* SiF-NH + OH⁻ reaction (aq, Si–N cleavage, corner site of the Si₄(NH)₆ cage model of silicon nitride, other corners bearing H), explicit solvation by 3 further H2O, 1 mol dm⁻³ etchant, by an associative mechanism: ωB97M-V/C-PCM//B3LYP-D4 (remark: this method missed its lab check) complexation free energy at 25 °C (reactant complex minus separated reactants) 34.3 kJ/mol, G_rel of the 1st TS (forming Si–O bond, 25 °C, zero at separated reactants) 51.3 kJ/mol, ΔG of the first intermediate (adduct) vs. separated reactants at 25 °C -9.8 kJ/mol, G(TS2) − G(separated reactants) for H transfer at 25 °C 3.5 kJ/mol, G_rel of intermediate 2 (adduct, 25 °C, reference: reactants at infinite separation) -5.8 kJ/mol, Gibbs free energy of TS3 (Si-N bond cleavage) relative to the separated reactants at 25 °C -1.8 kJ/mol
* gaseous Al(OH), name: hydroxoaluminium: CCSD(T)//ωB97X-D3(BJ) (remark: not checked against measurements) VIE 9.07 eV, adiabatic ionisation potential (AIP) 8.97 eV
* ML MoS₂, one impact of a neutral 25 eV Ar atom, incident along the normal, aimed at a point 0.1 Å from the middle of the widest gap between the top atoms, on a line that passes 1.73 Å from S at the top and 1.87 Å from S at the top, slab at 0 K, at the moment of the greatest force on the projectile: HSE06 on r2SCAN geometries (remark: not checked against measurements; one trajectory, not a mean) potential energy relative to the slab at rest and the projectile at infinity 10.94 eV
* cubic TiN in Fm-3m, no. 225, ledge along [011] on the (100)-oriented surface, (7 -1 1) vicinal, 10.4 Å terraces, step height 1 layer, no reconstruction, 2nd-lowest-energy edge termination (PBEsol, midpoint μ), min. CN = 3 at Ti, N deficit 0.5 atoms/period vs bulk + terraces, mean of Ti sites with CN = 5 (r_cut = 2.53 Å): PBEsol outward relaxation perpendicular to the vicinal surface relative to the bulk-terminated position -0.10 Å, average bond length change relative to bulk -1.0 %, centre of the occupied d band (εd − EF) -3.45 eV
* an adlayer of SiF on Si-terminated IrSi(011) (axes b < a < c), 1.57 nm² cell: optB88-vdW//rev-vdW-DF2 (remark: not checked against measurements) integral formation energy per adsorbate at 10.2 nm⁻² coverage, vs. HF(g), SiH₄(g) and H₂(g) -1.66 eV
* cassiterite (SnO₂), copper incorporated on the tin sublattice, energetically preferred configuration in each charge state: DD-r2SCAN (remark: the spin is unsure; not checked against measurements) (0/+) level relative to the valence band maximum 1.01 eV, shift per unit pressure of the (+1/0) defect level measured from the valence band edge, ET − EV -11 meV/GPa, rate of change with pressure of EC − ET for the (+1/0) level 65 meV/GPa
* α-cristobalite SiO2(101) with 4.9 single silanols per nm², Al atom (bonded to 3 C, and to O of the surface) of intact adsorbed Al2Me6, coverage 0.61 per nm²: r2SCAN ΔSCF on r2SCAN+rVV10 geometries (remark: its lab check passed, but had no case like this; partly dissociated, with a bond stretched by over 18%; its calibration, in a metal, may not carry over) Al 2p3/2 XPS binding energy referred to the vacuum level of the surface before adsorption and calibrated to a single measured peak 78.44 eV
* AlMe2Cl adsorbed on Si(111), with one OH on each top Si atom, coverage 0.87 per nm², intact: r2SCAN+rVV10 (remark: not checked against measurements; an idealized termination) E_ads (vs. ½ [AlMe2Cl]2) -0.85 eV
* dissociation of adsorbed CH₃C(CH₃)N into adsorbed CH₃C(CH₂)N and H on Co(0001): RPBE//rev-vdW-DF2 (remark: not checked against measurements) reaction energy with each species adsorbed separately 0.24 eV
* *CH₃CHC(O)CHCHCHCH + *O → *CH₃CHC(O)CHCHCHC + *OH on Ir(111): rev-vdW-DF2 (remark: not checked against measurements) reaction energy with each species adsorbed separately 0.28 eV
* pseudomorphic Pt film on Pd(111): PBEsol (remark: the same calculation in r2SCAN+rVV10 missed its lab check on wetting; the program warned about an electronic state) average energy per atom to desorb the whole first monolayer as free atoms 6.45 eV
* amorphous Al2O3 on amorphous SiO2, Si atom (bonded to 3 O at 1.61 to 1.67 Å and 1 Si at 2.31 Å; 1.4 Å from the defect's centre; 0.8 Å into the amorphous SiO2 from the interface) at an O vacancy (charge 0; 1.7 Å into the amorphous SiO2 from the interface) in a stack: PBEsol ΔSCF on HSE06 geometries (remark: atoms' shifts narrowly missed their lab check; one small model of the interface; the frozen core made Si's shifts 12% too large in test molecules) EB − ⟨EB⟩ for Si 2p (average taken inside the amorphous SiO₂ without the defect) -1.00 eV, initial-state contribution to the Si 2p core-level shift relative to the mean line position inside defect-free amorphous SiO₂ -0.47 eV, Si 2p final-state shift, referenced to the mean peak position in the interior of the pristine amorphous SiO₂ -0.53 eV
* AlN(10-10), with one NH2 on each top Al and one H on each top N, N atom (in AlClH2N; bonded to 2 H and Al; accepting 2 H bonds from N, donating an H bond to N) of the adsorbed product of the step N-AlMeCl* + NH3 → N-AlCl(NH2)* + CH4 (earlier: AlMe2Cl monomer binds at N-H and loses Me as CH4), coverage 1.08 per nm²: PBEsol ΔSCF on r2SCAN+rVV10 geometries (remark: not checked against measurements; the product may have lower forms) ΔEB(N 1s) relative to N bound to 3 H in NH₃(g) -3.65 eV
* the gas-phase dissociative ionization e⁻ + N2F2 → NF⁺ + NF + 2 e⁻, parent molecule: difluorodiazene: PBE0-D3(BJ)//ωB97X-D3(BJ) thermodynamic threshold energy at 0 K 16.12 eV
* aqueous conversion of [Cu(HSO4)(H2O)5]⁺ (octahedral, doublet, ligand bound by 1 sulfuryl O, protonated at sulfuryl O) to [Cu(HSO4)(H2O)4]⁺ (square pyramidal, doublet, ligand bound by 1 sulfuryl O, protonated at sulfuryl O), balanced by liquid water; ligand, in any protonation state: sulfate: PBE0-D3(BJ)/SMD//B3LYP-D4 with no outer waters (remark: not checked against measurements) ΔG°(25 °C) 7.9 kJ/mol
* o-HfO₂ in Pca2₁, no. 29, carbon incorporated on the oxygen sublattice, lattice site of multiplicity 4 and Wyckoff letter a, bonded to 4 Hf and 3 O, bond lengths averaging 2.33 Å: r2SCAN (remark: this charge state isn't settled) net atomic charge of C from Bader analysis, defect charge state +6 2.09 e, net atomic charge of C from Bader analysis, defect charge state +4 0.98 e, net atomic charge of C from Bader analysis, defect charge state +3 0.48 e, net atomic charge of C from Bader analysis, defect charge state +1 -0.62 e, net atomic charge of C from Bader analysis, defect charge state -1 -1.57 e, net atomic charge of C from Bader analysis, defect charge state -2 -1.90 e
* wurtzite CoO(0001) with 5.7 bridging OH per nm² (a model of cobalt's native oxide), H2 adsorbed on a full inhibitor layer of acetylacetone (enol) (bound by Hacac + OH* → C5H7O2* + H2O; 2.8 per nm²), 1.40 nm² cell: transition-state theory on optB88-vdW//r2SCAN+rVV10 (remark: r2SCAN+rVV10 missed its lab check on layers' densities and losses; this method nearly closes the oxide's gap) 150 °C rate constant for desorption as the intact molecule, as log10(k/s⁻¹) 12.9, 250 °C rate constant for desorption as the intact molecule, as log10(k/s⁻¹) 13.0, 350 °C rate constant for desorption as the intact molecule, as log10(k/s⁻¹) 13.1, 450 °C rate constant for desorption as the intact molecule, as log10(k/s⁻¹) 13.1
* amorphous In-Ga-Zn oxide (In:Ga:Zn = 1:2:1), O atom (neighbours Ga at 1.83 Å (which has 4 O), Ga at 1.85 Å (3 O); 2.67 Å from the defect) at interstitial H (charge -1; as H on metal; nearest metals Ga at 1.5 Å, Ga at 2.7 Å, In at 2.8 Å, Ga at 3.0 Å and Ga at 3.0 Å): LAK on r2SCAN geometries (remark: such values missed their lab check; a learned potential made the glass; usually not the lowest form at this charge; includes a lasting rearrangement of the glass; the sign means little, as η is near 1) ¹⁷O quadrupolar coupling constant C_Q -4.39 MHz, asymmetry ηQ of the quadrupole coupling tensor 0.95
* fluorinated ZnO(10-10) in the wurtzite structure, 11.9×10¹⁴ F/cm², reaction Zn* + 2 F* + Hhfac(g) → Zn vacancy + ZnF(hfac)(g) + HF(g) at a top Zn atom (originally bonded to 4 F and 1 O), surface unit cell of 1.34 nm²: ωB97M-V//r2SCAN+rVV10 (remark: r2SCAN+rVV10 missed its lab check on which materials etch; the surface is metastable, as it has a lower form) overall energy of reaction per atom etched 2.14 eV
* HCOOH on unpassivated, bare Mo(110), molecularly adsorbed at 0.89 per nm²: vdW-DF2 (remark: the same calculation in r2SCAN+rVV10 missed its lab check) E_ads (negative for stable adsorption) -1.20 eV
* CH₂C(C)CC(CH)CH₂/Ru(10-15): RPBE//rev-vdW-DF2 (remark: the same calculation in rev-vdW-DF2 missed its lab check) ΔE_form (ref. CH₄(g) and H₂(g)) 8.84 eV
* amorphous phase of In-Ga-Zn-O with 1:1:2 cation stoichiometry, O atom (bonded to 1 In and 3 Zn; 3.19 Å from the defect) at interstitial H (charge -1; as H on metal; nearest metals Ga at 1.7 Å, In at 1.9 Å, Zn at 2.7 Å, In at 3.1 Å and Zn at 3.2 Å): r2SCAN (remark: such values missed their lab check; a learned potential made the glass; usually not the lowest form at this charge) ¹⁷O quadrupolar coupling constant C_Q 2.27 MHz, asymmetry ηQ of the quadrupole coupling tensor 0.54
* OSG network (SiCOH) of composition Si₂₇C₁₈O₄₅H₅₄ with 1.5 silicon atoms per CH3 group, reaction Si-CH3 + HBr → Si-Br + CH4 of one molecule with one Si-CH3 bond, one site picked for a low-lying product, d(Si–C) = 1.85 Å, attacked Si bound to 3 O + 1 C, leaving C to 3 H + 1 Si, ∠Si–C–X = 111°, 111°, 111°: PBE0-D3(BJ) on r2SCAN+rVV10 geometries (remark: the same calculation in r2SCAN+rVV10 missed its lab check on reaction energies; the glass is a bond-switching model) reaction energy E_rxn (w.r.t. the isolated molecule and bare glass, by-product outgassed, negative if downhill) -1.09 eV
* Si-doped Σ5 (001) twist grain boundary of fcc Rh, occupying Rh lattice sites, 2.77 solutes per nm²: PBEsol + Landauer transport (remark: the same calculation in r2SCAN missed its lab check on pure metals' clean boundaries; the solute changed the boundary's structure; may not be converged) additional specific resistance due to the solute 0.041 fΩ m², AR 0.462 fΩ m², electron reflection coefficient R (mean) 52.2 %, conductance per area from the Landauer formula 1.129 ×10¹⁵ S/m²